First-principles data

- gamma-Ni$_{31}$Si$_{12}$, (0001) surface: learned potential, on a structure that it relaxed and DFT didn't C adsorption energy from a machine-learned potential (geometry optimized with that potential, not DFT) 2.21 eV, O adsorption energy from a machine-learned potential (geometry optimized with that potential, not DFT) -0.22 eV, MLIP-predicted adsorption energy difference (C minus O) at the MLIP-optimized geometry without DFT reoptimization 2.42 eV
- half-Heusler ZrCoBi, (110) surface: learned potential, on a structure that it relaxed and DFT didn't C adsorption energy from a machine-learned potential (geometry optimized with that potential, not DFT) 2.61 eV, ML-potential ΔE$_{ads}$(CH$_3$) on the ML-relaxed, not DFT-relaxed, structure -0.38 eV, machine-learning force field (MLFF) ΔE$_{ads}$(C) − ΔE$_{ads}$(CH$_3$) after MLFF relaxation with no DFT refinement 2.99 eV